Computed values

Crystal	Symmetry	Method	net spin moment [μ_B/atom]
Al3 Co4 Ti1	I4/mmm	r²SCAN	0.00